DFT results

HSE06 hybrid DFT gives orthorhombic intermetallic Ti$_2$Al$_3$ (Fdd2) (remark: doubtful: it includes the strain energy of another functional's geometry) a formation energy from the elements of -0.42 eV atom⁻¹.
LAK predicts that CaCdYZn (P4mm) (remark: doubtful: it includes the strain energy of another functional's geometry) has a formation energy from the elements of -0.31 eV atom⁻¹.
r2SCAN meta-GGA gives hexagonal zirconium niobium aluminum carbide (ZrNbAlC) (P6$_3$mc) a formation energy from the elements of -0.70 eV atom⁻¹.
DFT-LDA predicts that orthorhombic aluminum bismuth oxide (AlBiO$_4$) (Cmmm) has a formation energy from the elements of -2.00 eV atom⁻¹.
r2SCAN meta-GGA gives tetragonal Ca$_2$HFCl$_2$ (P$\bar{4}$m2) a formation energy from the elements of -2.63 eV atom⁻¹.
SCAN+rVV10 gives rhombohedral zinc bismuth telluride (ZnBi$_2$Te) (R3m) a formation energy from the elements of -0.10 eV atom⁻¹.
r²SCAN+SOC gives Cd2ScPd2 (C2/m) a formation energy from the elements of -0.58 eV atom⁻¹.
HSE06 hybrid DFT predicts that monoclinic InGaNAs (Pm) (remark: doubtful: it includes the strain energy of another functional's geometry) has a formation energy from the elements of 0.01 eV atom⁻¹.
RPA@r²SCAN predicts that NiCuBi2 (P-3m1) has a formation energy from the elements of -0.02 eV atom⁻¹.
PET-OMat-S (machine-learned potential) predicts that rhombohedral intermetallic V$_3$Mo$_3$Au$_2$ (R32) has a formation energy from the elements of 0.02 eV atom⁻¹.
DFT (PBEsol) predicts that tetragonal AgCuHgGeS$_4$ (I$\bar{4}$) has a formation energy from the elements of -0.29 eV atom⁻¹.
DFT (PBEsol) gives monoclinic InGaNSb (P2$_1$/m) a formation energy from the elements of 0.07 eV atom⁻¹.